[MACE-MPA-0 (machine-learned potential)] hcp Ni (space group P6_3/mmc, hexagonal): energy relative to fcc = 14.81 meV per atom
[CHGNet 0.3.0 (machine-learned potential)] body-centered cubic Ir: energy relative to fcc = 105.5 meV per atom